Simulation summary

Crystal; Space group; Case; Functional; Remark; Result
Mo3Si; Pm-3n; Mn on Si's site; PBEsol on r2SCAN geometries; not checked against measurements; heat of solution of manganese (references: bulk Mn and bulk Si) 1.81 eV
a-SiO2 (normal density, bond-switching model); -; one Xe atom, deepest energy well in a single cell, centered 3.67 Å from the closest atom of the undisturbed matrix, with a closest contact of 3.69 Å between Xe and O; PBE0-D3(BJ) on r2SCAN+rVV10 geometries; "not checked against measurements; the glass is a bond-switching model"; binding energy of the dissolved species in the host (free gas as zero, negative if bound) -0.45 eV
cubic TiC (titanium carbide); Fm-3m; tantalum interstitial; optB86b-vdW on r2SCAN geometries; "not checked against measurements; it pushes an atom of Ti off its site"; dissolution energy of Ta, referenced to bulk Ta 7.57 eV
interstitial Sb in amorphous Ti47N33O20; -; seeded in the largest open-volume sites and relaxed, site-averaged; RPBE on r2SCAN geometries; "not checked against measurements; a learned potential made the glass; the glass settled further at some sites"; dissolution energy relative to bulk Sb 0.99 eV
hexagonal TiB2 (titanium diboride); P6/mmm; yttrium dopant on a titanium site, chemical-potential range limited by precipitation of the pure elements or by vacancies forming spontaneously, without other compounds as competing phases; optB86b-vdW on r2SCAN geometries; "not checked against measurements; may not be converged with the cell's size"; "defect formation energy of dissolved Y, Ti-rich chemical potentials, bulk Y reference 2.68 eV; defect formation energy of dissolved Y, B-rich chemical potentials, bulk Y reference -0.61 eV"
tetragonal IrO2 (iridium oxide); P42/mnm; osmium interstitial; optB86b-vdW on r2SCAN geometries; "not checked against measurements; it pushes an atom of Ir off its site"; dissolution energy of Os, referenced to bulk Os 5.59 eV
cubic NbC (niobium monocarbide); Fm-3m; magnesium dopant on a niobium site; RPBE on r2SCAN geometries; "not checked against measurements; the ideal crystal is unstable in this method"; heat of solution of magnesium (references: bulk Mg and bulk Nb) 1.81 eV
an extra Co atom in amorphous Al3O3N; -; charge -1, Fermi level at mid-gap, mean over cells' lowest sites; r²SCAN; "not checked against measurements; a learned potential made the glass"; "dissolution energy relative to bulk Co 4.34 eV; insertion energy relative to an isolated Co atom -0.28 eV"